Simulation summary

## HT-copper cyanide in R3m, on the lattice of AgCN
r2SCAN+D3(BJ) results
hole mass (harmonic mean over directions): 2.791 m_e
shear modulus (Hill average): 9.12 GPa
Young's modulus (Hill average): 18.41 GPa
elastic constant C11: 2.68 GPa
elastic constant C12: -1.50 GPa

## ScInO3 in P63/mmc
LDA (VWN) results
remark: doubtful
hole mass (harmonic mean over directions): 0.681 m_e

## A15 V3Sn in Pm-3n
PET-OMat-S (machine-learned potential) results
lowest optical phonon at the zone centre (negative if imaginary): 79.89 cm⁻¹

## Ge5Te6 in R-3m
MS-B86bl results
density of states within about 0.4 eV of the Fermi level: 0.496 states/eV per atom

## FePd4Ni4 in C2/m, +1% biaxial strain in the (100) plane
HSE06 hybrid DFT results
remark: doubtful: the cells may be in different spin or electronic states, so their differences needn't come from the stated change
net magnetic moment: 0.89 μB/atom

## ScVTa2O8 in P2, -1.5% biaxial strain in the (001) plane
SCAN+rVV10 results
theoretical band gap: 0.87 eV

## ZnTiBr6 in Fm-3m
PBEsol+U results
volume: 31.8 Å³/atom

## β-PbO2 in P42/mnm, +3% biaxial strain in the (001) plane
r2SCAN+rVV10 results
energy relative to the unstrained cell: 13.68 meV/atom
mean in-plane stress, positive in tension: 5.212 GPa

## TiTcNiAl in F-43m
PET-OMat-S (machine-learned potential) results
longitudinal speed of sound in a polycrystal: 6.443 km/s
transverse speed of sound in a polycrystal: 3.515 km/s
elastic Debye temperature: 488.7 K

## WPtS2Se2 in Pm
rev-vdW-DF2 results
density: 8.454 g/cm³
mean distance to the nearest neighbour: 2.442 Å
lattice constant a: 5.720 Å
lattice constant b: 3.413 Å
lattice constant c: 6.046 Å
β of the conventional cell: 90.08 °

## MgCdHg2Se4 in P-1
PBEsol+D3(BJ) results
theoretical band gap: 1.22 eV

## BaBi2O4 in Fd-3m
TASK results
remark: doubtful
hole mass (harmonic mean over directions): 3.942 m_e

## In7AlSb8 in Amm2, -3% uniaxial strain along [010], other dimensions held
HSE06 hybrid DFT results
theoretical band gap: 0.57 eV

## FeRh2In in P4/mmm, P4/mmm order with 67% unlike pairs
DFT (PBEsol) results
density of states within about 0.4 eV of the Fermi level: 0.796 states/eV per atom
spin polarisation near the Fermi level: -62.59 %
largest spin moment on one atom: 3.192 μB
magnetocrystalline anisotropy (positive for an easy axis): -0.095 meV/atom
magnetocrystalline anisotropy per volume (positive for an easy axis): -1.042 MJ/m³
orbital moment of the most magnetic element: 0.096 μB

## KTlAu2I4 in I222, -3.6% biaxial strain in the (010) plane
r2SCAN meta-GGA results
theoretical band gap: 2.66 eV

## zinc carbodiimide in P63/mmc
PET-OMat-S (machine-learned potential) results
elastic constant C44: 13.51 GPa
Poisson's ratio (Hill average): 0.355